Calculated properties

We ran PBE0 on CaMgP2Te5Se (P1) (remark: doubtful: it includes the strain energy of another functional's geometry) and found that its formation energy referenced to the R3 phases of CaMgP2Se6 and CaMgP2Te6 is 4.728 meV atom⁻¹.